Simulation summary

r2SCAN gives Ca3In3Ga8 (Immm) a volume of 21.6 Å³/atom. r2SCAN predicts that Ca4Al3Ge (Pmm2) has a volume of 27.4 Å³/atom. r2SCAN predicts that In₂Ga₃Sn (C2/c) has a volume of 22.7 Å³/atom. r2SCAN predicts that Pd₆Zn₃In (P2₁/m) has a volume of 14.8 Å³/atom.